am-InGaZnO₄, O atom (bonded to 2 In, 1 Ga and 1 Zn; 3.26 Å from the defect) at an O vacancy (charge 0; the missing O was bonded to 3 In and 1 Ga; nearest metals In at 1.9 Å, In at 2.0 Å, In at 2.5 Å, Ga at 2.5 Å and Ga at 2.9 Å) / r2SCAN meta-GGA (remark: not checked against measurements; a learned potential made the glass; with the core hole its sign may differ) / initial-state O 1s binding-energy shift (relative to its element's mean in the defect-free film): 0.20 eV / initial-state O 1s binding-energy shift (relative to the same atom without the defect): -0.03 eV
amorphous Ga-Zn oxide (Ga:Zn = 1:2), O atom (neighbours Ga at 1.85 Å (which has 4 O), Zn at 1.98 Å (4 O), Zn at 2.00 Å (4 O), Zn at 2.31 Å (4 O); 3.37 Å from the defect) at an O vacancy holding one H (charge +1; as H on metal; the missing O was bonded to 2 Ga and 1 Zn; nearest metals Ga at 1.8 Å, Zn at 1.9 Å, Zn at 2.5 Å, Ga at 3.2 Å and Zn at 3.6 Å) / r2SCAN meta-GGA (remark: not checked against measurements; a learned potential made the glass; includes a lasting rearrangement of the glass; without the cell's charged background, about 0.2 eV higher per unit of positive charge; with the core hole its sign may differ) / initial-state O 1s binding-energy shift (relative to its element's mean in the defect-free film): 0.55 eV / initial-state O 1s binding-energy shift (relative to the same atom without the defect): 0.81 eV
Ga-Zn-O in the amorphous phase (Ga:Zn at. ratio 1:5), O atom (neighbours Zn at 1.97 Å (which has 4 O), Ga at 1.97 Å (5 O), Zn at 2.03 Å (5 O); 3.22 Å from the defect) at an O vacancy holding two H (charge 0; as two H on metals; the missing O was bonded to 2 Ga and 1 Zn; nearest metals Ga at 1.7 Å, Zn at 1.9 Å, Ga at 2.9 Å, Zn at 3.4 Å and Zn at 3.6 Å) / r2SCAN meta-GGA (remark: not checked against measurements; a learned potential made the glass; includes a lasting rearrangement of the glass; with the core hole its sign may differ) / initial-state O 1s binding-energy shift (relative to its element's mean in the defect-free film): -0.58 eV / initial-state O 1s binding-energy shift (relative to the same atom without the defect): -0.82 eV
amorphous In-Ga-Zn-O (In:Ga:Zn = 1:3:6), O atom (bonded to 1 In and 3 Zn; 2.97 Å from the defect) at interstitial H (charge +1; as a hydroxyl; nearest metals Zn at 2.4 Å, Ga at 2.5 Å, Zn at 2.6 Å, Zn at 2.8 Å and Zn at 2.9 Å) / r2SCAN meta-GGA (remark: not checked against measurements; a learned potential made the glass; without the cell's charged background, about 0.2 eV higher per unit of positive charge; with the core hole its sign may differ) / initial-state O 1s binding-energy shift (relative to its element's mean in the defect-free film): 0.10 eV / initial-state O 1s binding-energy shift (relative to the same atom without the defect): 0.06 eV
amorphous In-Ga-Zn-O (In:Ga:Zn = 1:1:2), O atom (bonded to 1 In, 1 Ga and 2 Zn; to 1 In, 1 Ga and 1 Zn without the defect; 3.72 Å from the defect) at an O vacancy holding two H (charge 0; as two H on metals; the missing O was bonded to 2 In and 2 Zn; nearest metals Zn at 2.1 Å, Zn at 2.2 Å, In at 2.2 Å, In at 2.5 Å and Zn at 3.5 Å) / r2SCAN meta-GGA (remark: not checked against measurements; a learned potential made the glass; with the core hole its sign may differ) / initial-state O 1s binding-energy shift (relative to its element's mean in the defect-free film): -0.26 eV / initial-state O 1s binding-energy shift (relative to the same atom without the defect): 0.04 eV
amorphous Ga2O3, O atom (bonded to 3 Ga; 3.70 Å from the defect) at interstitial H (charge +1; as a hydroxyl; nearest metals Ga at 2.4 Å, Ga at 2.5 Å, Ga at 2.8 Å, Ga at 3.3 Å and Ga at 3.3 Å) / r2SCAN meta-GGA (remark: not checked against measurements; a learned potential made the glass; includes a lasting rearrangement of the glass; without the cell's charged background, about 0.2 eV higher per unit of positive charge; with the core hole its sign may differ) / initial-state O 1s binding-energy shift (relative to its element's mean in the defect-free film): 0.03 eV / initial-state O 1s binding-energy shift (relative to the same atom without the defect): 0.03 eV
amorphous In-Ga-Zn-O (In:Ga:Zn = 2:1:2), O atom (bonded to 2 In and 2 Zn; 2.85 Å from the defect) at an O vacancy holding two H (charge +2; as one H on metal and a hydroxyl; the missing O was bonded to 3 In and 1 Ga; nearest metals Ga at 1.8 Å, In at 2.3 Å, In at 2.5 Å, In at 2.5 Å and Ga at 3.6 Å) / r2SCAN meta-GGA (remark: not checked against measurements; a learned potential made the glass; without the cell's charged background, about 0.2 eV higher per unit of positive charge; with the core hole its sign may differ) / initial-state O 1s binding-energy shift (relative to its element's mean in the defect-free film): 0.45 eV / initial-state O 1s binding-energy shift (relative to the same atom without the defect): 0.17 eV
In-Zn-O in the amorphous phase (In:Zn at. ratio 1:3), O atom (bonded to 1 In and 3 Zn; 3.01 Å from the defect) at an O vacancy (charge 0; the missing O was bonded to 2 In and 2 Zn; nearest metals In at 1.7 Å, Zn at 2.3 Å, In at 2.5 Å, Zn at 2.6 Å and Zn at 3.1 Å) / r2SCAN meta-GGA (remark: not checked against measurements; a learned potential made the glass; it may ionize in a larger cell; includes a lasting rearrangement of the glass; with the core hole its sign may differ) / initial-state O 1s binding-energy shift (relative to its element's mean in the defect-free film): -0.47 eV / initial-state O 1s binding-energy shift (relative to the same atom without the defect): -0.27 eV
In-Ga-O in the amorphous phase (In:Ga at. ratio 1:2), O atom (bonded to 3 Ga; 2.86 Å from the defect) at interstitial H (charge +1; as a hydroxyl; nearest metals Ga at 2.5 Å, Ga at 2.5 Å, Ga at 2.7 Å, Ga at 3.3 Å and Ga at 3.5 Å) / r2SCAN meta-GGA (remark: not checked against measurements; a learned potential made the glass; without the cell's charged background, about 0.2 eV higher per unit of positive charge; with the core hole its sign may differ) / initial-state O 1s binding-energy shift (relative to its element's mean in the defect-free film): -0.26 eV / initial-state O 1s binding-energy shift (relative to the same atom without the defect): 0.05 eV
amorphous In-Zn oxide (In:Zn = 1:1), O atom (bonded to 1 In and 3 Zn; 3.82 Å from the defect) at interstitial H (charge +1; as a hydroxyl; nearest metals Zn at 2.2 Å, Zn at 2.4 Å, Zn at 2.5 Å, In at 2.6 Å and In at 2.7 Å) / r2SCAN meta-GGA (remark: not checked against measurements; a learned potential made the glass; includes a lasting rearrangement of the glass; without the cell's charged background, about 0.2 eV higher per unit of positive charge; with the core hole its sign may differ) / initial-state O 1s binding-energy shift (relative to its element's mean in the defect-free film): 0.34 eV / initial-state O 1s binding-energy shift (relative to the same atom without the defect): 0.12 eV
In-Ga-O in the amorphous phase (In:Ga at. ratio 1:1), O atom (neighbours Ga at 1.83 Å (which has 4 O), Ga at 1.87 Å (4 O), In at 2.09 Å (5 O)), quenched sample no. 3, free of defects / r2SCAN meta-GGA (remark: not checked against measurements; a learned potential made the glass) / initial-state O 1s binding-energy shift (relative to its element's mean in the defect-free film): 0.20 eV
amorphous In-Ga-Zn-O (In:Ga:Zn = 4:2:3), O atom (bonded to 1 In, 1 Ga and 1 Zn; to 2 In, 1 Ga and 1 Zn without the defect; 3.30 Å from the defect) at interstitial H (charge -1; as a hydroxyl; nearest metals In at 2.6 Å, In at 2.7 Å, In at 2.8 Å, In at 2.8 Å and Zn at 3.1 Å) / r2SCAN meta-GGA (remark: not checked against measurements; a learned potential made the glass; it may ionize in a larger cell; metals trap two of the electrons, and in HSE06 such forms are almost never as stable as charge +1; includes a lasting rearrangement of the glass; without the cell's charged background, about 0.2 eV higher per unit of positive charge; with the core hole its sign may differ) / initial-state O 1s binding-energy shift (relative to its element's mean in the defect-free film): -0.27 eV / initial-state O 1s binding-energy shift (relative to the same atom without the defect): -0.72 eV
amorphous In-Ga-Zn oxide (In:Ga:Zn = 1:2:1), O atom (bonded to 2 Ga and 1 Zn; 3.51 Å from the defect) at interstitial H (charge -1; as H on metal; nearest metals Ga at 1.6 Å, Zn at 2.1 Å, Ga at 2.7 Å, Ga at 3.1 Å and Ga at 3.2 Å) / r2SCAN meta-GGA (remark: not checked against measurements; a learned potential made the glass; usually not the lowest form at this charge; includes a lasting rearrangement of the glass; without the cell's charged background, about 0.2 eV higher per unit of positive charge; with the core hole its sign may differ) / initial-state O 1s binding-energy shift (relative to its element's mean in the defect-free film): 0.29 eV / initial-state O 1s binding-energy shift (relative to the same atom without the defect): 0.19 eV
amorphous In-Ga-Zn-O (In:Ga:Zn = 3:1:1), O atom (bonded to 2 In and 2 Zn; 2.84 Å from the defect) at an O vacancy (charge 0; the missing O was bonded to 1 In and 2 Ga; nearest metals Ga at 1.6 Å, In at 1.7 Å, Ga at 2.4 Å, Zn at 2.6 Å and In at 3.4 Å) / r2SCAN meta-GGA (remark: not checked against measurements; a learned potential made the glass; with the core hole its sign may differ) / initial-state O 1s binding-energy shift (relative to its element's mean in the defect-free film): 0.60 eV / initial-state O 1s binding-energy shift (relative to the same atom without the defect): 0.07 eV
amorphous Ga-Zn oxide (Ga:Zn = 1:1), O atom (bonded to 1 Ga and 2 Zn; 2.93 Å from the defect) at an O vacancy holding two H (charge +2; as one H on metal and a hydroxyl; the missing O was bonded to 2 Ga and 2 Zn; nearest metals Ga at 1.8 Å, Zn at 2.6 Å, Zn at 2.9 Å, Ga at 3.0 Å and Zn at 3.1 Å) / r2SCAN meta-GGA (remark: not checked against measurements; a learned potential made the glass; without the cell's charged background, about 0.2 eV higher per unit of positive charge; with the core hole its sign may differ) / initial-state O 1s binding-energy shift (relative to its element's mean in the defect-free film): 0.28 eV / initial-state O 1s binding-energy shift (relative to the same atom without the defect): 0.50 eV
amorphous In-Ga-Zn-O (In:Ga:Zn = 4:1:1), O atom (bonded to 3 In; 3.81 Å from the defect) at an O vacancy holding one H (charge +1; as H on metal; the missing O was bonded to 4 In; nearest metals In at 2.0 Å, In at 2.1 Å, In at 2.2 Å, In at 2.8 Å and In at 3.7 Å) / r2SCAN meta-GGA (remark: not checked against measurements; a learned potential made the glass; without the cell's charged background, about 0.2 eV higher per unit of positive charge; with the core hole its sign may differ) / initial-state O 1s binding-energy shift (relative to its element's mean in the defect-free film): -0.09 eV / initial-state O 1s binding-energy shift (relative to the same atom without the defect): 0.27 eV
amorphous In-Ga-Zn-O (In:Ga:Zn = 2:1:1), O atom (bonded to 2 In and 1 Ga; 3.93 Å from the defect) at interstitial H (charge -1; as a hydroxyl; nearest metals In at 2.8 Å, In at 2.8 Å, In at 2.9 Å, In at 3.0 Å and In at 3.1 Å) / r2SCAN meta-GGA (remark: not checked against measurements; a learned potential made the glass; it may ionize in a larger cell; metals trap two of the electrons, and in HSE06 such forms are almost never as stable as charge +1; includes a lasting rearrangement of the glass; without the cell's charged background, about 0.2 eV higher per unit of positive charge; with the core hole its sign may differ) / initial-state O 1s binding-energy shift (relative to its element's mean in the defect-free film): -0.35 eV / initial-state O 1s binding-energy shift (relative to the same atom without the defect): -0.30 eV
amorphous In-Ga-Zn oxide (In:Ga:Zn = 10:1:1), O atom (bonded to 3 In; 3.59 Å from the defect) at an O vacancy (charge 0; the missing O was bonded to 3 In; nearest metals In at 1.3 Å, In at 1.9 Å, In at 2.5 Å, In at 3.6 Å and In at 3.6 Å) / r2SCAN meta-GGA (remark: not checked against measurements; a learned potential made the glass; includes a lasting rearrangement of the glass; with the core hole its sign may differ) / initial-state O 1s binding-energy shift (relative to its element's mean in the defect-free film): -0.50 eV / initial-state O 1s binding-energy shift (relative to the same atom without the defect): 0.00 eV
In-Ga-O in the amorphous phase (In:Ga at. ratio 1:5), O atom (bonded to 1 In and 3 Ga; to 1 In and 2 Ga without the defect; 2.07 Å from the defect) at an O vacancy holding one H (charge -1; as H on metal; the missing O was bonded to 3 Ga; nearest metals Ga at 2.1 Å, Ga at 2.2 Å, Ga at 2.3 Å, Ga at 3.1 Å and Ga at 3.7 Å) / r2SCAN meta-GGA (remark: not checked against measurements; a learned potential made the glass; metals trap two of the electrons, and in HSE06 such forms are almost never as stable as charge +1; includes a lasting rearrangement of the glass; without the cell's charged background, about 0.2 eV higher per unit of positive charge; with the core hole its sign may differ) / initial-state O 1s binding-energy shift (relative to its element's mean in the defect-free film): -0.11 eV / initial-state O 1s binding-energy shift (relative to the same atom without the defect): 0.20 eV
amorphous In-Ga-Zn-O (In:Ga:Zn = 5:1:6), O atom (neighbours Zn at 1.94 Å (which has 4 O), Zn at 2.10 Å (5 O), In at 2.13 Å (4 O), In at 2.18 Å (5 O); 2.85 Å from the defect) at interstitial H (charge -1; as H on metal; nearest metals In at 1.9 Å, Zn at 1.9 Å, Zn at 3.0 Å, In at 3.1 Å and In at 3.3 Å) / r2SCAN meta-GGA (remark: not checked against measurements; a learned potential made the glass; usually not the lowest form at this charge; without the cell's charged background, about 0.2 eV higher per unit of positive charge; with the core hole its sign may differ) / initial-state O 1s binding-energy shift (relative to its element's mean in the defect-free film): -0.37 eV / initial-state O 1s binding-energy shift (relative to the same atom without the defect): -0.22 eV
amorphous In-Ga-Zn-O (In:Ga:Zn = 2:3:1), O atom (bonded to 3 Ga; 3.87 Å from the defect) at interstitial H (charge +1; as a hydroxyl; nearest metals Ga at 2.4 Å, Ga at 2.7 Å, In at 2.7 Å, Zn at 2.8 Å and Ga at 2.9 Å) / r2SCAN meta-GGA (remark: not checked against measurements; a learned potential made the glass; without the cell's charged background, about 0.2 eV higher per unit of positive charge; with the core hole its sign may differ) / initial-state O 1s binding-energy shift (relative to its element's mean in the defect-free film): -0.40 eV / initial-state O 1s binding-energy shift (relative to the same atom without the defect): 0.16 eV
am-In₂O₃, O atom (bonded to 3 In; 3.79 Å from the defect) at an O vacancy (charge 0; the missing O was bonded to 3 In; nearest metals In at 1.7 Å, In at 2.0 Å, In at 2.6 Å, In at 3.8 Å and In at 3.8 Å) / r2SCAN meta-GGA (remark: not checked against measurements; a learned potential made the glass; it may ionize in a larger cell; with the core hole its sign may differ) / initial-state O 1s binding-energy shift (relative to its element's mean in the defect-free film): -0.07 eV / initial-state O 1s binding-energy shift (relative to the same atom without the defect): -0.06 eV
Ga-Zn-O in the amorphous phase (Ga:Zn at. ratio 2:1), O atom (of a hydroxyl; neighbours Ga at 1.92 Å (which has 4 O), Zn at 2.01 Å (4 O), Zn at 2.18 Å (4 O); H at 0.985 Å; 0.98 Å from the defect) at interstitial H (charge +1; as a hydroxyl; nearest metals Ga at 2.4 Å, Zn at 2.5 Å, Ga at 2.7 Å, Ga at 2.8 Å and Zn at 2.8 Å) / r2SCAN meta-GGA (remark: not checked against measurements; a learned potential made the glass; without the cell's charged background, about 0.2 eV higher per unit of positive charge; with the core hole its sign may differ) / initial-state O 1s binding-energy shift (relative to its element's mean in the defect-free film): 1.24 eV / initial-state O 1s binding-energy shift (relative to the same atom without the defect): 2.06 eV
amorphous In-Ga-Zn-O (In:Ga:Zn = 5:1:3), O atom (bonded to 3 In and 1 Zn; 3.58 Å from the defect) at an O vacancy holding two H (charge 0; as two H on metals; the missing O was bonded to 2 In and 1 Zn; nearest metals In at 2.1 Å, In at 2.1 Å, Zn at 2.2 Å, In at 3.2 Å and Zn at 3.2 Å) / r2SCAN meta-GGA (remark: not checked against measurements; a learned potential made the glass; with the core hole its sign may differ) / initial-state O 1s binding-energy shift (relative to its element's mean in the defect-free film): -0.08 eV / initial-state O 1s binding-energy shift (relative to the same atom without the defect): -0.17 eV
amorphous In-Ga-Zn oxide (In:Ga:Zn = 3:1:2), O atom (bonded to 2 In and 2 Zn; 2.70 Å from the defect) at interstitial H (charge -1; as H on metal; nearest metals In at 1.7 Å, Zn at 2.4 Å, Zn at 2.4 Å, Zn at 2.5 Å and In at 2.8 Å) / r2SCAN meta-GGA (remark: not checked against measurements; a learned potential made the glass; usually not the lowest form at this charge; without the cell's charged background, about 0.2 eV higher per unit of positive charge; with the core hole its sign may differ) / initial-state O 1s binding-energy shift (relative to its element's mean in the defect-free film): -0.18 eV / initial-state O 1s binding-energy shift (relative to the same atom without the defect): -0.09 eV